When the (131) facet of CoMnB3 (space group No. 63) is calculated with RPBE, the E_ads(H) from RPBE is -0.289 eV, the ΔE_ads(CO) at the RPBE level is -1.33 eV and the DFT-RPBE adsorption energy of atomic hydrogen minus that of CO is 1.04 eV. We ran RPBE on the (102) surface of MgZn3Se4 (space group I-42m) and found that its E_ads(H) from RPBE is 1.89 eV. We ran RPBE on the (1110) surface of CuAu (space group Imma) and found that its E_ads(H) from RPBE is 0.05 eV, its ΔE_ads(OH) at the RPBE level is 0.56 eV and its DFT-RPBE adsorption energy of atomic hydrogen minus that of OH is -0.50 eV. When the (010) surface of Ba2Pt10H (space group Cmm2) is calculated with RPBE, the E_ads(H) from RPBE is -0.74 eV, the E_ads(O) from RPBE is -0.04 eV and the hydrogen adsorption energy minus oxygen adsorption energy calculated with the RPBE functional is -0.70 eV. We ran RPBE on the (0001) facet of CrSi2-type niobium digermanide (slab: large) and found that its E_ads(H) from RPBE is 0.02 eV, its E_ads(N) from RPBE is -0.07 eV and its hydrogen adsorption energy minus nitrogen adsorption energy calculated with the RPBE functional is 0.086 eV. When the (103) facet of HgCuTe2 (space group No. 122) is calculated with RPBE (remark: relaxed again to a volume 10% larger than its try's), the E_ads(H) from RPBE is 0.10 eV. When the (115) facet of PdNi15Mn4 (space group No. 123) (slab: large) is calculated with RPBE, the E_ads(H) from RPBE is -0.49 eV, the ΔE_ads(CO) at the RPBE level is -1.613 eV and the DFT-RPBE adsorption energy of atomic hydrogen minus that of CO is 1.12 eV. When the (112) facet of Pd5Nd2Ge2 (space group No. 123) (slab: large) is calculated with RPBE, the E_ads(H) from RPBE is -0.572 eV. We ran RPBE on the (001) surface of HoMn2Ge2 (space group I4/mmm) and found that its E_ads(H) from RPBE is -0.27 eV, its E_ads(Cl) from RPBE is -2.30 eV and its hydrogen adsorption energy minus chlorine adsorption energy calculated with the RPBE functional is 2.03 eV. We ran RPBE on the (211) facet of Ti3Ge2 (space group No. 127) and found that its E_ads(H) from RPBE is -1.12 eV, its E_ads(Cl) from RPBE is -2.39 eV and its hydrogen adsorption energy minus chlorine adsorption energy calculated with the RPBE functional is 1.28 eV. We ran RPBE on the (001) facet of Zn2Mn5Si (space group No. 139) and found that its E_ads(H) from RPBE is -0.64 eV, its E_ads(N) from RPBE is -1.55 eV and its hydrogen adsorption energy minus nitrogen adsorption energy calculated with the RPBE functional is 0.91 eV. When the (010) facet of Co5Mg2B4 (space group No. 69) is calculated with RPBE, the E_ads(H) from RPBE is -0.67 eV, the E_ads(S) from RPBE is -2.497 eV and the hydrogen adsorption energy minus sulfur adsorption energy calculated with the RPBE functional is 1.83 eV.